r2SCAN+rVV10 run on bare Mo(110), reaction C2H5O* + H2 → EtOH + H* at a full inhibitor layer of ethanol (bound by EtOH → C2H5O* + ½ H2; 5.9 per nm²), 1.54 nm² cell (remark: this method missed its lab check on layers' densities and losses; the reference surface relaxed to a lower form) finished: reaction energy (from the separated reactants to the separated products) = 0.46 eV
ωB97M-V/SMD//B3LYP-D4 run on the aqueous oxidation of the Si-Si bond of SiF3-Si(SiH3)3 (a cluster model of silicon) by peracetic acid, 3 further explicit waters, etchant at 1 mol/L, multistep oxidation (remark: this method missed its lab check) finished: Gibbs energy of the reactant complex relative to the separated reactants (25 °C) = 22.5 kJ/mol, Gibbs energy of the first transition state relative to the separated reactants (Si-O forms and H transfer, 25 °C) = 34.5 kJ/mol, Gibbs energy of the intermediate relative to the separated reactants (adduct, 25 °C) = 21.3 kJ/mol, Gibbs energy of the second transition state relative to the separated reactants (Si-O forms, Si-Si breaks, O-O breaks and H transfer, 25 °C) = 47.3 kJ/mol, Gibbs energy of the product complex relative to the separated reactants (25 °C) = -487.3 kJ/mol
rev-vdW-DF2 run on Ni(CH3N(CH3)CHCH(CH3)O)* → Ni* + CH3N(CH3)CHCH(CH3)O* on Ni/Si-terminated NiSi(111) (remark: this method missed its lab check) finished: activation barrier from the adsorbed reactant = 0.75 eV
rev-vdW-DF2 with HSE06 band edges run on disilicon dinitride oxide [Cmc2_1], As_N, with the pure elements as reservoirs (remark: not converged with the cell's size; not checked against measurements) finished: formation energy with Fermi level in mid gap = 4.75 eV, most stable charge with Fermi level in mid gap = 0.00 e
HSE06 run on zinc-blende SiGe [F-43m], Mg migration by the interstitial mechanism, an ordered alloy, path: the lowest for long-range travel, charge +2 (remark: not checked against measurements) finished: lowest principal value of the saddle's elastic dipole less the ground state's orientation average (positive if it expands the crystal) = -1.5 eV, middle principal value of the saddle's elastic dipole less the ground state's orientation average (positive if it expands the crystal) = 4.8 eV, highest principal value of the saddle's elastic dipole less the ground state's orientation average (positive if it expands the crystal) = 4.8 eV
ωB97M-V//ωB97X-D3(BJ) run on gas-phase ion-pair formation e⁻ + AlMe(NH2)2 → AlMe(NH2)⁺ + NH2⁻ + e⁻ (remark: not checked against measurements) finished: thermochemical threshold energy at 0 K = 10.27 eV
ωB97M-V//ωB97X-D3(BJ) run on gaseous Bi(NH2)3, name: triamidobismuth (remark: not checked against measurements) finished: vertical ionization energy = 8.51 eV, adiabatic ionization energy = 8.14 eV
r2SCAN+rVV10//rev-vdW-DF2 run on dissociation of adsorbed AlH3(N(CH3)3) into adsorbed AlH3 and adsorbed N(CH3)3 on Al-terminated RuAl(100) (remark: the same calculation in rev-vdW-DF2 missed its lab check) finished: activation barrier from the adsorbed reactant = 0.89 eV, energy of the transition state relative to the gas-phase reactant = -1.44 eV
PBEsol (partly with r2SCAN force constants) + 3- and 4-phonon and isotope scattering run on rutile germania [P4_2/mnm] (remark: not checked against measurements) finished: mean phonon scattering rate at 300 K (1.5 THz) = 16 ns⁻¹, mean phonon scattering rate at 300 K (2 THz) = 29 ns⁻¹, mean phonon scattering rate at 300 K (3 THz) = 55 ns⁻¹, mean phonon scattering rate at 300 K (4 THz) = 95 ns⁻¹, mean phonon scattering rate at 300 K (6 THz) = 220 ns⁻¹, mean phonon scattering rate at 300 K (8 THz) = 240 ns⁻¹
r2SCAN on HSE06 geometries run on diamond cubic silicon [Fd-3m], (S_Si–V_Si) defect complex, charge -1, spin 1/2, about Cs symmetry, nucleus: Si with 4 Si at 2.37 to 2.43 Å, 2.43 Å from the atom with the most spin, mean of 2 alike (remark: sensitive to the k-mesh; rough, as it's sensitive to the k-mesh; the isotropic part lacks core polarization) finished: isotropic ²⁹Si hyperfine coupling a = -56.4 MHz, axial ²⁹Si hyperfine coupling b (A∥ = a + 2b) = -5.87 MHz
rev-vdW-DF2 run on reaction Ru(EtCp)(dmpd)* + O* → Ru(cyclo[C(CH2CH3)CCHCHCH])(dmpd)* + OH* on Ru(10-15), dmpd: 2,4-dimethylpentadienyl (remark: the barrier may be far too high, as the path may not begin at the reactant's lowest pose) finished: C-H distance in the transition state (breaking bond) = 1.40 Å, H-O distance in the transition state (forming bond) = 1.30 Å, magnitude of the transition state's imaginary frequency (rigid slab) = 1500 cm-1, net Bader charge on the adsorbate in the transition state = -1.38 e, zero-point correction to the forward barrier = -0.26 eV
scalar-relativistic CCSD(T) run on isolated neutral He–Mn atom pair, lowest electronic state found, relative to the separate atoms (remark: not checked against measurements) finished: interaction energy (0.25 Å apart) = 750.9 eV, interaction energy (0.3 Å apart) = 494.8 eV, interaction energy (0.35 Å apart) = 336.4 eV, interaction energy (0.4 Å apart) = 235.3 eV, interaction energy (0.45 Å apart) = 169.5 eV, interaction energy (0.5 Å apart) = 125.5 eV
HSE06 run on 2H-molybdenum diselenide [P6_3/mmc], Cu_i (remark: a lower state may be missing; this method missed its lab check) finished: highest stable charge = 1 e, lowest stable charge = 0.00 e
r2SCAN-D4//ωB97X-D3(BJ) run on dipolar dissociation (DD) channel e⁻ + Hf(CF3)Cl3 → [CF3]⁻ + [HfCl3]⁺ + e⁻ (gas phase) (remark: not checked against measurements) finished: thermochemical threshold energy at 0 K = 9.26 eV
PBE0-D3(BJ)/SMD//B3LYP-D4 run on aqueous germanium–hydrogen bond oxidation in the GeH2(SiH3)–H cluster model of SiGe with HO2⁻ as the oxidizing agent, 3 further explicit waters, etchant at 1 mol/L, one-step oxidation (remark: this method missed its lab check; the change with temperature is unreliable; B3LYP-D4 and ωB97M-V disagree, so the saddle may be misplaced; ωB97M-V's barriers for Ge and SiGe are far above those from measured etch rates) finished: log10 of the Eyring rate per bond in s⁻¹ (80 °C, 1 mol/L of etchant) = -5.0
HSE06 run on O vacancy with 2 added H atoms near the amorphous SiO2/amorphous InGaZnO4 interface, 3.3 Å into the amorphous InGaZnO4 from interface 1 (remark: one site in one model; one charge is only metastable; the glass itself may hold the carrier; the passivant doesn't stay bonded at the defect; includes a wider rearrangement of the stack; an unsure charge correction; this method missed its lab check) finished: transition level above valence band of amorphous InGaZnO4 (+4/+2) = 2.79 eV